A pair made of H at an interstitial site and a F substitutional on O in bixbyite Y2O3 (charge -1, spin 1/2, about C1 symmetry, nucleus: Y with 6 O at 2.25 to 2.38 Å, 3.75 Å from the atom with the most spin) was studied in r2SCAN on HSE06 geometries (remark: hardly checked against measurements for such a metal; the orbital term is left out, and may be large; the isotropic part lacks core polarization), where its isotropic ⁸⁹Y hyperfine coupling a equals -17.9 MHz and its axial ⁸⁹Y hyperfine coupling b (A∥ = a + 2b) equals -2.83 MHz.